Calculated properties

r2SCAN run on Al3C2N [P2/m, no. 10] finished: magnetic moment = 0.00 μB/atom
r2SCAN+rVV10 run on Ru2P2Se [P2_1, no. 4] (remark: the magnetic order is undecided) finished: magnetic moment = 0.00 μB/atom
r2SCAN run on Y2Mn3Ni [P6_3/mmc, no. 194] finished: magnetic moment = 0.50 μB/atom
r2SCAN run on VNiB [P-62m, no. 189] finished: magnetic moment = 0.00 μB/atom
r2SCAN run on Ga2HfO5 [Cmcm, no. 63] finished: magnetic moment = 0.00 μB/atom
r2SCAN+U run on FeInO3 [P6_3mc, no. 186] finished: magnetic moment = 0.00 μB/atom
r2SCANh run on hexagonal BaTiS3 [P6_3cm, no. 185] finished: magnetic moment = 0.00 μB/atom
optB86b-vdW run on TlAuSe [Pnma, no. 62] finished: magnetic moment = 0.00 μB/atom